Simulation summary

PET-OMATPES scaled to r²SCAN, in a cluster expansion on structures that the potential relaxed and DFT didn't gives Fe5Co4Ge [Cmmm] (pair: Co Fe) an order–disorder transition temperature from an MLIP-based cluster expansion scaled to DFT of 1370 K, an antisite fraction at 1000 K (MLIP cluster expansion scaled to DFT) of 11.4 % and an ordering energy from an MLIP-based cluster expansion, scaled to DFT of 81 meV atom⁻¹.
PET-OMATPES scaled to r²SCAN, in a cluster expansion on structures that the potential relaxed and DFT didn't predicts that Hf₄Sc₄C₇ [P2/m] (pair: Hf Sc) (remark: for two elements that lie mostly apart) has an order–disorder transition temperature from an MLIP-based cluster expansion scaled to DFT of 1170 K.